{"formula": "Mg3Li2Au", "sg": "P-3m1", "case": "(10-10) surface, 8.0 Å film", "xc": "GGA-PBEsol", "work function [eV]": 3.28}
{"formula": "PdNi5", "case": "(100) film, about 8 Å thick ({110} on the underlying cubic axes), with Pt for the outermost Ni", "xc": "GGA-PBE", "work function [eV]": 5.21}
{"formula": "(11-20) AlAg surface", "sg": "R-3m, No. 166", "case": "8.8 Å thin film", "xc": "GGA-PBE", "work function [eV]": 4.39}
{"formula": "(11-20) AuAgSSe surface", "sg": "R3m, No. 160", "case": "6.0 Å thin film", "xc": "GGA-PBEsol", "work function [eV]": 5.33}
{"formula": "(101) TlNi2S2 surface", "sg": "I4/mmm, No. 139", "case": "7.1 Å thin film", "xc": "r²SCAN", "work function [eV]": 4.86}
{"formula": "(001) rock-salt ZrN surface", "case": "4.6 Å thin film", "experimental value": "ZrN (Fm-3m): work function = 3.9 eV", "xc": "GGA-PBEsol", "work function [eV]": 2.62}
{"formula": "HfSeTe", "sg": "P3m1", "case": "sheet, 1 layer", "xc": "MS2", "work function [eV]": 4.88}
{"formula": "TiPtSi2", "sg": "Pmn21", "case": "(100) surface, 8.0 Å film", "xc": "LDA+SOC", "work function [eV]": 4.61}
{"formula": "AsP", "case": "slab model of the (11-20) surface, ca. 9 Å thick, outermost arsenic exchanged for silicon", "xc": "revPBE", "work function [eV]": 4.89}
{"formula": "(001) B20 CoSi surface", "case": "6.6 Å thin film", "experimental value": "CoSi (P213): work function = 4.87 eV (polycrystal)", "xc": "WC", "work function [eV]": 4.47}
{"formula": "(11-20) zeta-Nb4C3 surface", "case": "7.8 Å thin film", "xc": "GGA-PBEsol", "work function [eV]": 3.71}
{"formula": "(11-20) ScBa2CAs surface", "sg": "P-6m2, No. 187", "case": "6.3 Å thin film", "xc": "GGA-PBE", "work function [eV]": 2.78}
{"formula": "CoAgSi4", "sg": "R-3m", "case": "(11-20) surface, 3.8 Å film", "xc": "GGA-PBE", "work function [eV]": 4.80}
{"formula": "(010) NbTi2Zr2N5 surface", "sg": "Immm, No. 71", "case": "8.8 Å thin film", "xc": "GGA-PBEsol", "work function [eV]": 2.64}
{"formula": "FeCo", "case": "slab model of the (110) surface, ca. 8 Å thick, outermost iron exchanged for platinum", "xc": "r²SCAN", "work function [eV]": 5.28}
{"formula": "(11-20) Zr2NC surface", "sg": "R-3m, No. 166", "case": "9.8 Å thin film", "xc": "PW91", "work function [eV]": 2.69}
{"formula": "Cu3Se2", "sg": "P-421m", "case": "(100) surface, 9.4 Å film", "xc": "GGA-PBEsol", "work function [eV]": 5.51}
{"formula": "(10-11) Mo2WNb2 surface", "sg": "R-3m, No. 166", "case": "11.3 Å thin film", "xc": "r2SCAN+rVV10", "work function [eV]": 3.46}
{"formula": "(100) SnCuAg2 surface", "sg": "Pmn21, No. 31", "case": "6.9 Å thin film", "xc": "GGA-PBEsol", "work function [eV]": 4.54}
{"formula": "(010) ZrHfSi2 surface", "sg": "Pmc21, No. 26", "case": "5.2 Å thin film", "xc": "DFT-LDA", "work function [eV]": 4.19}
{"formula": "(010) IrTiSi2 surface", "sg": "P21/m, No. 11", "case": "8.0 Å thin film", "xc": "r²SCAN", "work function [eV]": 4.86}
{"formula": "AlSb", "sg": "I-4m2", "case": "(100) surface, 10.9 Å film", "experimental value": "AlSb (zincblende, F-43m): work function = 4.86 eV", "xc": "GGA-PBE", "work function [eV]": 4.17}
{"formula": "(10-10) Al5Mo surface", "sg": "P6322, No. 182", "case": "8.5 Å thin film", "xc": "GGA-PBEsol", "work function [eV]": 4.16}
{"formula": "TaSe2", "case": "neutral missing Ta atom (V_Ta) in a sheet, cell size N_atoms = 36", "xc": "GGA-PBE", "work function [eV]": 5.42}
{"formula": "(101) MnSi2 surface", "sg": "I4/mcm, No. 140", "case": "9.0 Å thin film", "xc": "GGA-PBE", "remark": "doubtful", "work function [eV]": 4.64}
{"formula": "D022 TiAl3", "sg": "I4/mmm", "case": "(100) surface, 5.7 Å film", "xc": "GGA-PBEsol", "work function [eV]": 4.42}
{"formula": "(010) NiPdSi2 surface", "sg": "Pmc21, No. 26", "case": "17.8 Å thin film", "xc": "GGA-PBE", "work function [eV]": 4.29}
{"formula": "GeBi2S2Te2", "case": "P-on-S substitution (P_S) (6-fold site) in a sheet, substituted fraction x = 1/8", "xc": "revTPSS", "remark": "doubtful", "work function [eV]": 5.53}
{"formula": "(11-20) WHfN2 surface", "sg": "P-6m2, No. 187", "case": "7.4 Å thin film", "xc": "GGA-PBE", "work function [eV]": 4.21}
{"formula": "NbSiAs", "case": "slab model of the (100) surface, ca. 10 Å thick, outermost arsenic exchanged for gallium", "xc": "WC", "work function [eV]": 4.24}
{"formula": "Ta", "case": "slab model of the (001) surface, ca. 10 Å thick, outermost tantalum exchanged for gold", "xc": "GGA-PBEsol", "work function [eV]": 5.07}
{"formula": "(100) Al4YN5 surface", "sg": "C2/m, No. 12", "case": "8.7 Å thin film", "xc": "DFT-LDA", "work function [eV]": 5.08}